DFT results

Formula; Symmetry; System; Theory; Remark; Effective mass of electrons [m0]
AlGaN4Sc2; #156; m/n superlattice, m = 1, n = 1; DFT (PBE); -; 0.26
Na2NbO6Ta; #146; -; MS2; -; 0.73
ordered Ba0.5Sr0.5Cl2; #59; m/n superlattice, m = 2, n = 2; DFT (PBE); -; 0.40
silver indium ditelluride chalcopyrite; -; -; DFT (PBE); doubtful: the gap is so narrow that the bands may be inverted; 0.03